Calculated properties

At the PET-MAD-S 1.6 (machine-learned potential) level, Ta2NbN3 (space group P-6, no. 174) (+1% (10-10) biaxial strain) shows an average volume per atom of 11.6 Å^3/atom.

At the DFT-r2SCAN level, Ni2InBi (space group Pmm2, no. 25) (P = 4 GPa) shows an average volume per atom of 17.1 Å^3/atom.

At the DFT-PBE level, Cu2AlGaO4 (space group P-3m1, no. 164) shows an average volume per atom of 10.8 Å^3/atom.

According to rev-vdW-DF2, Mo4SSeTe6 (space group Pm, no. 6) has an average volume per atom of 23.7 Å^3/atom.

According to SevenNet-l3i5 (machine-learned potential), IrCuAl2 (space group Cmmm, no. 65) has an average volume per atom of 16.4 Å^3/atom.

According to MACE-MPA-0 (machine-learned potential), Co2NiSi6 (space group P-3m1, no. 164) (+1.2% uniaxial strain parallel to [0001]) has an average volume per atom of 13.2 Å^3/atom.

According to PET-MAD-S 1.6 (machine-learned potential), Hf2Ag (space group I4/mmm, no. 139) has an average volume per atom of 20.4 Å^3/atom.

At the DFT-PBEsol level, LaYIn2O6 (space group P4/mmm, no. 123) shows an average volume per atom of 13.7 Å^3/atom.

According to DFT-r2SCAN, Co4GeSi3 (space group R3, no. 146) has an average volume per atom of 10.9 Å^3/atom.

At the DFT-PBEsol level, InGa2B2P5 (space group I-4m2, no. 119) (+0.5% (001) biaxial strain) shows an average volume per atom of 17.3 Å^3/atom.

According to DFT-PBEsol, LaSnAlTiO6 (space group F-43m, no. 216) has an average volume per atom of 11.3 Å^3/atom.

At the DFT-PBE level, Y2InBN4 (space group Cm, no. 8) shows an average volume per atom of 18.4 Å^3/atom.

At the MACE-MPA-0 (machine-learned potential) level, Li4Au2SiSn (space group R3m, no. 160) shows an average volume per atom of 15.8 Å^3/atom.

At the DFT-PBE level, Rb3ScI6 (space group Fm-3m) shows an average volume per atom of 51.5 Å^3/atom.

At the PBE+D3(BJ) level, ZrSnSe2Te2 (space group P2/m) shows an average volume per atom of 28.4 Å^3/atom.

At the DFT-PBEsol level, ScGaO3 (space group C2/m, no. 12) shows an average volume per atom of 11.7 Å^3/atom.